At the r2SCAN+rVV10 level, CsTlNbCl₆ (space group C2/c) shows a magnitude of m_s(Nb) with SOC of 0.62 μ_B and a total m_s (with SOC) of 1.00 μB per formula unit.

At the r²SCAN level, Cu2In3Ga (space group P-4m2) shows a volume per atom of 19.6 Å^3/atom.

At the r²SCAN level, VFe₃Si₄ (space group R3) shows an average Bader charge of V of 0.90 e, an average Bader charge of Fe of -0.22 e and an average Bader charge of Si of -0.06 e.

At the r²SCAN level, La₄SnCSb (space group Cmcm) shows a Fermi-level density of states of 0.52 per eV per atom.

At the r²SCAN level, Ti₈NiSn₂ (space group Cm) shows a Fermi-level density of states of 0.48 per eV per atom.

According to r²SCAN, Zr₂CuZn₃ (space group P6₃/mmc) has an absolute value of the nuclear quadrupole coupling constant of copper of 9.26 MHz, a highest zero-field quadrupole resonance frequency of the Cu nuclei of 4.63 MHz, a V_zz(Zn) of 3.24 ×10²¹ V/m², an asymmetry parameter of the electric field gradient at Zn of 0.01, an absolute value of the nuclear quadrupole coupling constant of zinc of 9.56 MHz and a highest zero-field quadrupole resonance frequency of the Zn nuclei of 2.87 MHz.

According to r²SCAN, La₂Cu₁₅Al₂ (space group R-3m) has an ε′(633 nm) of -11 and an imaginary part of the dielectric function at 633 nm of 12.

At the r2SCAN+rVV10 level, RbBePaSe₄ (space group P2₁/m) shows an avg. Bader vol. (Rb) of 28.0 Å^3, an avg. Bader vol. (Be) of 2.2 Å^3, an avg. Bader vol. (Pa) of 20.0 Å^3 and an avg. Bader vol. (Se) of 33.6 Å^3.

At the r²SCAN level, Ca₂ZnSi₃ (space group Imm2) shows a volume-normalized absorption cross section of a small nanosphere in water (400–700 nm) of 15 μm²/μm³ and a volume-normalized absorption cross section of a small nanosphere in water (700–1350 nm) of 9.2 μm²/μm³.

At the HSE06 level, CoSe₂ (space group C2/m) shows a theoretical VBM–CBM gap of 0.00 eV. In experiments on CoSe2 (phase not stated), the band gap is 0 eV (a metal, no gap).

At the r²SCAN level, Y₂Au₃Si₂ (space group C2/m) shows an elastic modulus c11 of 178 GPa, an elastic modulus c12 of 80.4 GPa, an elastic modulus c13 of 66.6 GPa, an elastic modulus c22 of 188 GPa, an elastic modulus c23 of 91.8 GPa and an elastic modulus c33 of 192 GPa.

At the r2SCAN+U level, LiPaMoO₄ (space group C2/m) shows a distance between the nearest lithium and oxygen atoms of 1.93 angstrom, a distance between the nearest molybdenum and oxygen atoms of 2.16 angstrom and a distance between the nearest protactinium and oxygen atoms of 2.19 angstrom.

According to r²SCAN, TiRhAu (space group Imm2) has a Ti-3d N(E_F) per eV per Ti atom of 0.59, a Rh-4d N(E_F) per eV per Rh atom of 0.39 and an Au-5d N(E_F) per eV per Au atom of 0.045.

According to r2SCAN+U, Li₂PbPuBr₈ (space group P-1) has a distance between the nearest lithium and bromine atoms of 2.50 angstrom, a distance between the nearest plutonium and bromine atoms of 2.73 angstrom and a distance between the nearest lead and bromine atoms of 2.99 angstrom.

At the r2SCAN+U level, Pu₃Br₃F₅ (space group P-62m) shows a formation energy of -3.24 eV per atom.

At the r2SCAN+U level, Mg₃CoO₄ (space group Cmmm) shows an average spin moment per Co atom including induced moments of 3 μ_B.

According to r2SCAN+rVV10, NaGaSeS (space group I2₁2₁2₁) has a CBM effective mass of 0.27 m0.

According to r2SCAN+rVV10 shifted to the HSE06 gap, C₃H₁₈ClLaNO₁₃P₃ (space group Cc) has a static index of refraction (electronic only) of 1.60, an electronic contribution to the dielectric constant of 2.57, a real part of the complex refractive index at 589 nm of 1.62, a birefringence in the long-wavelength limit of 0.017, a 589 nm birefringence of 0.017 and an Abbe's number of 70.

According to r²SCAN, Pd₂Sn₈Sb (space group P1) has a Sb 5s electron count per atom (filled states) of 1.7, a barycentre of the filled part of the Sb 5s band referenced to the Fermi energy of -9.15 eV, a Sb 5p electron count per atom (filled states) of 3.2 and a barycentre of the filled part of the Sb 5p band referenced to the Fermi energy of -2.96 eV.

At the r2SCAN+rVV10 level, Sr₂CaPbBr₈ (space group P2/m) shows a CBM effective mass of 1.40 m0.

At the r²SCAN level, NaLiCr₂N₄ (space group I-4) shows a saturation magnetisation μ_0M_s of 0.24 T and a spin polarization at the Fermi level of 100 %.

At the r2SCAN+rVV10 level, Ca₂In₃Bi₃ (space group Pmmm) shows a G-modulus of 11.8 GPa, a Young's modulus of 32.4 GPa, a lateral contraction ratio ν of 0.38, a density of 7.74 g/cm^3, a bulk modulus (K) of 43.7 GPa and an A^U of 0.86.

At the r²SCAN level, BaSr₂Sc₂O₆ (space group I4/mmm) shows an energy spacing of the two uppermost valence bands of 0.01 eV.

According to r²SCAN, BaMg₅Pt₂ (space group Immm) has a formation energy of -0.61 eV per atom.

At the r²SCAN level, HfZr₂In₃ (space group Cmmm) shows a theoretical VBM–CBM gap of 0.00 eV.

According to r2SCAN+rVV10, SnBi2As3 (space group I4/mmm) has a Sn-5s N(E_F) per eV per Sn atom of 0.27, a Sn-5p N(E_F) per eV per Sn atom of 0.20, a Bi-6s N(E_F) per eV per Bi atom of 0.033, a Bi-6p N(E_F) per eV per Bi atom of 0.23, an As-4s N(E_F) per eV per As atom of 0.025 and an As-4p N(E_F) per eV per As atom of 0.39.

According to r2SCAN+rVV10, Ag2HgF6 (space group P-1) has an electron density-of-states effective mass of 6.7 m0, an effective conduction band density of states (300 K) of 4.4e+20 cm⁻³, an energy of the next same-spin conduction band above the lowest conduction band of 0.04 eV, a m_h* of 2.1 m0, a m_dh* of 5.7 m0 and a valence band effective density of states N_v at 300 K of 3.4e+20 cm⁻³.

According to r²SCAN, Fe₂NiCu (space group Pmmm) has an ε_2^inter(3 eV) of 14 and an ε_2^inter(5 eV) of 6.2.

According to r²SCAN, HoNiP (space group P6₃/mmc) has an ε′(633 nm) of -1.8 and an imaginary part of the dielectric function at 633 nm of 14.

According to r²SCAN, ScFe₆Sn₆ (space group P6/mmm) has a B_0 of 107 GPa.

At the r²SCAN level, Ti₅NbIr₂ (space group P-4m2) shows a (ρλ)_max (worst transport axis) of 19.4 ×10⁻¹⁶ Ω m².

According to r²SCAN, Na₂SrCeF₈ (space group I-4m2) has a volume per atom of 14.3 Å^3/atom.